First-principles data

According to r2SCAN molecular dynamics, one impact of a neutral 50 eV Ar atom on β polymorph of Si$_3$N$_4$ with 6.0 OH and 6.0 NH per nm² on its (0001) facet (incident along the surface normal, path 1.51 Å from H at 1.1 Å above the top and 0.44 Å from H at 0.5 Å above the top, substrate at 0 K, depths relative to the highest host atom, positive downward) (remark: one trajectory, not a mean) has a slab kinetic energy at 34.1 fs of 10.28 eV, a slab kinetic energy at 68 fs of 10.32 eV, a slab kinetic energy at 101.6 fs of 14.31 eV, a slab kinetic energy at 138.4 fs of 12.48 eV, a slab kinetic energy at 161.6 fs of 10.06 eV and a slab kinetic energy at 201.9 fs of 10.08 eV.

At the DFT (PBEsol) level, polar orthorhombic (Pca21) ZrO2 ((011) film at -2% biaxial strain, uniform polarization reversal through the tetragonal structure) (remark: the same calculation in r2SCAN+rVV10 missed its lab check; real films switch at far lower fields) shows a forward intrinsic coercive field (maximum-slope estimate from the switching path) of 9.9 MV/cm and an intrinsic coercive field from the maximum slope of the switching path, backward of 9.6 MV/cm.

According to RPBE//r2SCAN+rVV10, the reaction La(OH)2* + Cl* + H2O(g) → La(OH)3* + HCl(g) at a top La atom (originally bonded to 8 Cl) on LaCl$_3$(10$\bar{1}$0) (1.96 nm^2 surface supercell) (remark: not checked against measurements) has a reaction energy of ligand uptake of 0.49 eV.

At the HSE06-D3(BJ)//r2SCAN+rVV10 level, the reaction O-H* + SiH3(NsBu2) → O-SiH3* + HNsBu2 (first ligand exchange; NsBu2 = di-sec-butylamido) on OH-terminated amorphous SiO$_2$ (4.1 OH nm⁻²) (slab area 1.45 nm² per cell) (remark: not checked against measurements; one patch of a glass that a learned potential made) shows an E(pre-reaction complex) − E(surface) − E(gas-phase reactant) of -1.12 eV, an energy of reaction ΔE$_r$ (reactants and products both separated) of -0.70 eV, an E(separated products) − E(separated reactants) at the best site found of -0.86 eV, a ΔE$_{rxn}$ from separated reactants to products still adsorbed on the surface of -1.47 eV and an energy required to desorb the gaseous product of 0.77 eV.

According to PW6B95-D3(BJ)//ωB97X-D3(BJ), the reactant complex of the gas-phase oxidative addition Ir(hfac)(CO) + H2O → IrH(hfac)(OH)(CO) (singlet; hfac: hexafluoroacetylacetonate) (remark: not checked against measurements) has a 298 K enthalpy referenced to the isolated reactants of -135.2 kJ mol⁻¹.

At the RPBE//r2SCAN+rVV10 level, the etch step (*Ge)GeCl3 → *GeCl + GeCl2(g) (GeCl2 leaving) on Ge(111), with one H on each top Ge atom (1.25 nm² cell) (remark: not checked against measurements) shows an E(adsorbed products) − E(reactants), before desorption of 0.24 eV.

At the r2SCAN meta-GGA level, an O atom (bonded to 3 In and 1 Ga; 2.53 Å from the defect) at an O vacancy with one H 5.5 Å away (charge +1; as H on metal; the missing O was bonded to 1 In and 2 Ga; the metals nearest to the vacant site are Ga at 1.8 Å, Ga at 2.1 Å, In at 2.3 Å, Ga at 2.8 Å and Ga at 3.3 Å) in amorphous In-Ga-Zn-O (In:Ga:Zn = 2:3:1) (remark: not checked against measurements; a learned potential made the glass; without the cell's charged background, about 0.2 eV higher per unit of positive charge; with the core hole its sign may differ) shows an initial-state O 1s core-level binding energy shift relative to the O average in the defect-free film of -0.01 eV and an initial-state O 1s core-level binding energy shift relative to the same atom in the defect-free structure of 0.09 eV.

At the LAK on r2SCAN geometries level, an O atom (bonded to 3 In; 3.04 Å from the defect) at an O vacancy holding one H (charge -1; as H on metal; the missing O was bonded to 3 In and 1 Zn; nearest metals In at 1.8 Å, In at 2.3 Å, Zn at 2.7 Å, In at 3.7 Å and In at 3.8 Å) in amorphous In-Zn-O with In:Zn = 2:1 (remark: such values missed their lab check; a learned potential made the glass; it may ionize in a larger cell; metals trap two of the electrons, and in HSE06 such forms are almost never as stable as charge +1) shows a ¹⁷O quadrupole coupling C_Q (eQV_zz/h) of 3.96 MHz.

According to r2SCAN+rVV10, wurtzite-type GaN with lutetium substituted on 33.3% of the cation sites ((0001) film, +2% biaxial strain, one Ga$_{32}$Lu$_{16}$N$_{48}$ SQS) (remark: not checked against measurements) has a squared thickness-mode coupling factor k_t² of 17.4 %.

At the r2SCAN with semicore states level, an O atom (bonded to 2 In and 2 Zn at 1.92 to 2.25 Å) in amorphous In-Zn-O with In:Zn = 1:2 (defect-free, melt-quenched sample 6) (remark: such values missed their lab check; a learned potential made the glass; the sign means little, as η is near 1) shows a ¹⁷O quadrupole coupling C_Q (eQV_zz/h) of 1.52 MHz.

At the r2SCAN+rVV10 level, the reaction Si-H + CH3OH → Si-OCH3 + H2 of one molecule with one Si-H bond in hydrogenated amorphous silicon carbide (a-SiC:H, 42 at.% H, Si$_{40}$C$_{44}$H$_{60}$ cell) (at one 1.48 Å bond picked as typical, with the attacked Si bonded to 1 H and 3 C, and the leaving H to 1 Si, before the molecule comes) (remark: the glass is a bond-switching model) shows a Bader effective charge of the Si being attacked of 2.71 e and a net atomic charge of the leaving H from Bader analysis of -0.67 e.

According to rev-vdW-DF2, the band of the O-H stretch of weakly hydrogen-bonded OH bonded to Hf and Si (one mode per cell) at the reacting site after the step O-H* + HfCl4 → O-HfCl3* + HCl on 4H-SiC(0001), with one OH on each top Si atom (1.0 nm² cell) (remark: an idealized termination; the product may have lower forms) has a harmonic frequency ω of 3446 cm^-1.

According to LAK on r2SCAN geometries, a Ga atom (bonded to 4 O; 3.60 Å from the defect) at an O vacancy with one H 3.0 Å away (charge -1; as H on metal; the missing O was bonded to 2 Ga and 2 Zn; the metals nearest to the vacant site are Ga at 1.1 Å, Ga at 1.7 Å, Zn at 2.5 Å, Ga at 3.2 Å and Zn at 3.4 Å) in amorphous Ga-Zn oxide (Ga:Zn = 2:1) (remark: such values missed their lab check; a learned potential made the glass; metals trap two of the electrons; includes a lasting rearrangement of the glass) has a gallium-71 quadrupolar coupling C_Q of 20.9 MHz.

At the harmonic transition-state theory on optB88-vdW//rev-vdW-DF2 level, the elementary step H$_2$* → 2 H* on the Si-terminated (112) surface of tetragonal MoSi$_2$ bearing 8.1 preadsorbed Cl per nm² (cell cross-section 1.24 nm^2) (remark: the same calculation in rev-vdW-DF2 missed its lab check on clean surfaces' barriers; the surface itself rearranges; the layer rearranges into a lower form than its reference; the layer has a lower arrangement that the search missed; counts from the reactant's rearranged layer; may include a further rebuilding of the surface; DFT didn't follow the whole path) shows a 200 °C forward rate constant, log10(k/s⁻¹) of 0.4, a 300 °C forward rate constant, log10(k/s⁻¹) of 2.1 and a 400 °C forward rate constant, log10(k/s⁻¹) of 3.4.

According to ωB97M-V/SMD//B3LYP-D4, the first intermediate in the aqueous cleavage of the Zr-O bond of Zr(OH)3-OZr(OH)3 (a cluster model of ZrO2) by HF2⁻ with NH4⁺ (3 further explicit waters, etchant at 1 mol/L, its parts already together, a path on which the metal first binds the new group; at this point: with the bond whole and a new group other than water on the metal) has a Wiberg bond index of the Zr–O bond to the leaving group of 1.01 and a Zr–F Wiberg index for the newly created bond of 0.62.

According to rev-vdW-DF2, Al(C$_2$H$_5$)$_2$F on Al/Ru-terminated RuAl(110) has a shortest Al–Ru bond length between adsorbate and surface of 2.51 Å, a minimum Al(ads)-Al(surf) bond distance of 2.74 Å, a shortest C–Ru bond length between adsorbate and surface of 2.28 Å, a shortest H–Ru bond length between adsorbate and surface of 1.99 Å, a shortest F–Al bond length between adsorbate and surface of 2.01 Å and a longest Al–C bond in the adsorbed species of 2.36 Å.

According to r2SCAN ΔSCF on r2SCAN+rVV10 geometries, a surface O atom (bonded to 5 La; 3.3 Å below the adsorbate-free surface's top heavy atom; one of 2 alike) beside reacted H2S (split into SH (on La) and H (on O)) on (0001)-oriented hexagonal La$_2$O$_3$ with a hydroxylated surface carrying 10.0 OH sites per nm² (θ = 0.83 nm⁻²) (remark: its lab check passed, but had no case like this; one of several forms of this termination; the surface is metastable, as it has a lower form; other products may be lower; a little less sure, as it converged slowly) has a binding energy E$_b$ of the oxygen 1s level with respect to the vacuum level of the surface without adsorbates (calibrated to one measured line) of 531.87 eV.

According to r2SCAN+rVV10, OH adsorbed on bare amorphous Al2O3 (coverage 0.90 per nm², intact) (remark: one small patch, and a learned potential made the glass; a bond of the surface opens) has a distortion energy of the surface on adsorption of 4.23 eV, a ΔE$_{def}$ of the adsorbate of 0.01 eV, an adsorbate-surface interaction energy relative to the deformed fragments of -6.50 eV, an adsorption energy contribution from nonlocal vdW correlation of -0.09 eV, a ΔZPE_ads of 0.16 eV and an ω$_{max}$ of the adsorbate (harmonic) of 3871 cm^-1.

According to r2SCAN meta-GGA, a free-standing (111) slab, 0.65 nm thick, of hafnium(III) nitride (Fm$\bar{3}$m, no. 225) (conduction along [10$\bar{1}$] at 300 K, 5 layers of atoms, each face ending in hafnium) (remark: not checked against measurements; magnetic here, unlike the bulk, perhaps spuriously) has a conductance per unit width in the ballistic limit of 4.48 G₀/nm, a ballistic conductance per unit cross-sectional area of 0.534 ×10¹⁵ S/m², a ballistic conductance per unit area relative to bulk of 0.463, a conductivity ratio σ/σ$_{bulk}$ assuming equal, constant relaxation times of 0.177 and a percentage of ballistic conductance carried by majority-spin electrons of 28 %.

At the transition-state theory on r2SCAN+rVV10 level, one He atom in La$_2$Si$_2$O$_7$ (amorphous) (at one cell's bottleneck, in a ring of 3 La, 2 Si and 5 O atoms, centred 1.85 Å from the nearest atom of the undisturbed glass, closest contact He to O 2.20 Å) (remark: not checked against measurements; a learned potential made the glass; uncertain by an order of magnitude or more; a real film may be far more permeable) shows a common logarithm of that cell's permeation coefficient in mol/(m s Pa) for a dilute gas at 25 °C of -23.7, a common logarithm of that cell's permeation coefficient in mol/(m s Pa) for a dilute gas at 200 °C of -19.8, a common logarithm of that cell's permeation coefficient in mol/(m s Pa) for a dilute gas at 400 °C of -17.9 and a common logarithm of that cell's permeation coefficient in mol/(m s Pa) for a dilute gas at 900 °C of -15.9.

At the rev-vdW-DF2 level, an ordered monolayer of the phosphonic acid C18H39O3P (R-PO(OH)2 → RPO3* + H2, R = octadecyl) on bare Rh(111) (4.6 molecules per nm², 2 per cell) shows a number of gauche defects in the chains of 0 per cell, an average number of bonds to the surface of 3 per molecule and an average O–Rh bond length (molecule–surface) of 2.03 Å.

At the harmonic transition-state theory on optB88-vdW//rev-vdW-DF2 level, (CH$_3$)$_3$CNH$_2$(ads) → CH$_3$C(CH$_2$)(CH$_3$)NH$_2$(ads) + H(ads) on Me-amd-precovered (2.5 nm⁻²) Ir(111) (1.61 nm² cell, Me-amd: N,N'-dimethylacetamidinate) (remark: the same calculation in rev-vdW-DF2 missed its lab check on clean surfaces' barriers; any barrier to entering the layer is left out; may be too fast, as any rise to the separated fragments isn't counted) shows a base-10 logarithm of the reaction probability per incident gas molecule at 300 °C, if not blocked by the layer of -3.3.

At the LAK on r2SCAN geometries level, a Ga atom (neighbours O at 1.85, 1.86, 1.87 and 1.87 Å; nearest metal In at 3.03 Å; 4.89 Å from the defect) at an O vacancy holding one H (charge 0; as H on metal; the missing O was bonded to 2 In and 1 Ga; nearest metals Ga at 1.8 Å, In at 2.4 Å, In at 2.5 Å, Ga at 3.1 Å and Zn at 3.2 Å) in amorphous In-Ga-Zn oxide (In:Ga:Zn = 3:1:2) (remark: not checked against measurements; a learned potential made the glass; it may ionize in a larger cell; the isotropic part lacks core polarization; this form is never the stable one in HSE06) shows an A$_{iso}$(⁶⁹Ga) of 104 MHz, a ⁶⁹Ga principal hyperfine coupling (smallest in magnitude) of 100 MHz, a principal ⁶⁹Ga hyperfine coupling constant of intermediate magnitude of 101 MHz and a largest-magnitude principal value of the ⁶⁹Ga hyperfine tensor of 111 MHz.

According to ωB97M-V//ωB97X-D3(BJ), the gas-phase dissociative ionization e⁻ + Y(OH)(OEt)2 → Y(OEt)2⁺ + OH + 2 e⁻ (remark: not checked against measurements) has a 0 K thermochemical limit for the reaction of 10.65 eV.

At the r2SCAN-D4/SMD//B3LYP-D4 level, the aqueous oxidation of the Si-Si bond of SiHF2-SiH3 (a cluster model of silicon) by peracetic acid with HF (3 further explicit waters, etchant at 1 mol/L, its parts already together, multistep oxidation) (remark: this method missed its lab check) shows a G(reactant complex) − G(separated reactants) at 25 °C of 18.0 kJ mol⁻¹, a Gibbs energy change at 25 °C on going from the separated reactants to transition state 1 (Si-O formation accompanied by 3 H transfers) of 23.0 kJ mol⁻¹, a ΔG of the adduct intermediate with respect to the separate reactants at 25 °C of 23.8 kJ mol⁻¹, a Gibbs free energy of TS2 (Si–O formation, Si–Si and O–O cleavage, H transfer) relative to the separated reactants at 25 °C of 14.0 kJ mol⁻¹ and a Gibbs energy ΔG of the post-reactive complex relative to the reactants at infinite separation (25 °C) of -535.9 kJ mol⁻¹.

According to PBEsol on HSE06 geometries, the sulfur-copper pair ($\mathrm{S_{O}}$–$\mathrm{Cu_{i}}$) in m-hafnium dioxide (charge +2, spin 1/2, on the O site with 3 Hf at a mean 2.08 Å, about C1 symmetry, nucleus: Cu with 3 O at 1.91 to 1.95 Å, 1 S at 2.25 Å and 2 Hf at 2.60 to 2.61 Å, part of the defect and with the most spin) (remark: not checked against measurements) has a C$_Q$(⁶³Cu) of -14.6 MHz.

At the ωB97X-D3(BJ) level, the product complex of the gas-phase ligand exchange SiH2I2 + Al(N(CH3)2)3 → SiHI2N(CH3)2 + AlH(N(CH3)2)2 (in the singlet electronic state) shows a Si–H separation for the bond that undergoes scission in the reaction of 3.63 Å, a Mayer bond order (MBO) of the Si–H bond cleaved during the reaction of 0.00, an Al–N separation for the bond that undergoes scission in the reaction of 1.98 Å, a Mayer bond order (MBO) of the Al–N bond cleaved during the reaction of 0.59, a Si–N distance (bond formed in the reaction) of 1.84 Å and a Si-N Mayer bond order (bond formed by the reaction) of 0.86.

At the r2SCAN molecular dynamics level, a recoiling O atom in InGaZnO4 (layered, Ga/Zn-ordered structure, axes b < a < c, bonded to 1 Ga and 3 In, 182-atom cell at 0 K, kicked along [-0.05 1 0.05], 39° from pointing at a bonded neighbour, on a line that passes 0.5 Å from the O atom 3.3 Å ahead, one trajectory after a recoil of 15.7 eV) (remark: may be off, as a trajectory didn't conserve energy well) shows a distance of the primary knock-on atom (PKA) from its initial position at 314.46 fs of 4.14 Å.

At the r2SCAN meta-GGA level, a substitutional Sb at the Si dangling-bond position (2 Si + 1 O back bonds) near HfO$_2$/Si(001) (depth 0.6 Å in the Si, lower (001) face against HfO$_2$, interface 2) (remark: one site in one model; not checked against measurements) shows a passivation reaction energy (negative if exothermic) exchanging atoms with rhombohedral Sb and Si (Fermi level at mid-gap of Si) of 0.09 eV.

At the HSE06-D3(BJ)//r2SCAN+rVV10 level, the reaction Cu(NMe2)* → Cu vacancy + Cu(NMe2)(g) at a top Cu atom (originally bonded to 3 Cl) on CuCl(110) (1.60 nm^2 surface supercell) (remark: not checked against measurements; the whole slab distorted, so it may not be the real surface) shows a desorption energy of the volatile etch product of 3.41 eV.

According to collision-limit rate theory on PBE0-D3(BJ)//ωB97X-D3(BJ), the gas-phase protolysis Sc(NH2)Cl2 + NH3 → Sc(NH2)2Cl + HCl (remark: the same calculation in ωB97M-V missed its lab check on rates; no saddle was found, and the real rate may be far lower; the pair may be trapped as a complex) has a log10 k$_∞$ at 100 °C (upper limit, k$_∞$ in cm³ molecule⁻¹ s⁻¹) of -24.6, a log10 k$_∞$ at 200 °C (upper limit, k$_∞$ in cm³ molecule⁻¹ s⁻¹) of -21.3, a log10 k$_∞$ at 300 °C (upper limit, k$_∞$ in cm³ molecule⁻¹ s⁻¹) of -19.1 and a log10 k$_∞$ at 400 °C (upper limit, k$_∞$ in cm³ molecule⁻¹ s⁻¹) of -17.5.

At the HSE06 on r2SCAN geometries level, an O atom (of a hydroxyl; neighbours Ga at 1.91 Å (which has 4 O), Zn at 2.23 Å (5 O), In at 2.30 Å (6 O); H at 1.012 Å; 1.01 Å from the defect) at interstitial H (charge +1; as a hydroxyl; nearest metals Ga at 2.2 Å, Zn at 2.4 Å, Zn at 2.6 Å, Ga at 2.9 Å and In at 2.9 Å) in amorphous In-Ga-Zn-O (In:Ga:Zn = 2:1:3) (remark: such values missed their lab check; a learned potential made the glass) shows a ¹⁷O quadrupole coupling C_Q (eQV_zz/h) of 4.11 MHz and a quadrupolar asymmetry of 0.73.